Simulation summary

Crystal  Space group  Functional  Mean atomic volume [Å³/atom]
CsRbS  P63/mmc, #194  r2SCAN  36